According to HSE06@PBE, AgNaO2 [No. 12] (applied [010]–[100] shear of +4.5%) has a calculated band gap Eg of 2.29 eV. At the r²SCAN level, BaCaO6Zr2 [No. 123] shows a calculated band gap Eg of 3.79 eV. At the PBE level, HfSe2Te2W [No. 187] shows a calculated band gap Eg of 0.00 eV. At the PBEsol level, Fe2CoNi [Pmm2] (on the lattice of Fe2PdNi) shows a calculated band gap Eg of 0.00 eV. At the PBE level, AlO4Ta [No. 13] shows a calculated band gap Eg of 3.61 eV. At the PBEsol level, Cd2SeTe [No. 156] shows a calculated band gap Eg of 0.25 eV. According to PBEsol, SnWO5 [Pmn21] (-3.6% uniaxial strain along [001]) has a calculated band gap Eg of 0.65 eV. According to GLLB-SC, N8Si3Zr3 [No. 174] (keeping the Ge3Si3N8 lattice) has a calculated band gap Eg of 2.40 eV. According to r2SCAN+rVV10, KLaO6Ti2 [No. 38] (applied [001]–[100] shear of +2.4%) has a calculated band gap Eg of 2.52 eV. At the HSE06 level, Cd4SSeTe2 [No. 156] (uniaxial [0001] strain of +2%, laterally clamped) shows a calculated band gap Eg of 0.61 eV. At the PBEsol level, Al2Ge2KLa [No. 25] shows a calculated band gap Eg of 0.00 eV. According to PBE, HfO4Si [No. 119] has a calculated band gap Eg of 4.19 eV. Measurements on HfO4Si (amorphous) find a band gap of 6.0 eV. At the PBE+D3(BJ) level, As2Cl2FeNb [No. 187] (ε_biax = +2% in the (0001) plane) shows a calculated band gap Eg of 0.00 eV. At the HSE06@PBE level, P4Sr3 [No. 43] shows a calculated band gap Eg of 1.53 eV. At the GLLB-SC level, YScO3 [P63/mmc] (+0.8% uniaxial strain along [1-100]) shows a calculated band gap Eg of 6.30 eV. Experimentally, YScO3 (amorphous) has a band gap of 6.0 eV (film). According to rev-vdW-DF2, O6TeW [No. 59] has a calculated band gap Eg of 0.00 eV. According to vdW-DF2, AlGaIn2N4 [No. 8] has a calculated band gap Eg of 0.88 eV. At the GW (G0W0 from PBE) level, Rb2Te [No. 194] shows a calculated band gap Eg of 2.96 eV. Experimentally, Rb2Te (phase not stated) has a band gap of 3.3 eV. At the PBEsol level, BiSb3Se2Te4 [Cm] (+1.6% biaxial strain in the (001) plane, other dimensions held) shows a calculated band gap Eg of 0.21 eV. According to PBEsol, MoO6Te [No. 11] (keeping the WMoO6 lattice) has a calculated band gap Eg of 0.00 eV. At the HSE06 level, rock-salt NaCl [Fm-3m] shows a calculated band gap Eg of 6.57 eV. In the lab, it shows a band gap of 8.97 eV. According to HSE06@PBE, YAl3O6 [R3] (+2.4% uniaxial strain along [0001]) has a calculated band gap Eg of 6.97 eV. According to PBEsol, MoSe9W2 [No. 65] has a calculated band gap Eg of 0.00 eV. At the PBE+D3 level, Ge3Si3N8 [P-6] (+1.5% biaxial strain in the (0001) plane) shows a calculated band gap Eg of 3.08 eV.